DFT results

Compound  Space group  Method  Remark  Energy of mixing from Re3N and Re3C in the P-6m2 structure [meV/atom]
Re₉C₂N  P6̄2m  rVV10  doubtful: it includes the strain energy of another functional's geometry  -7.123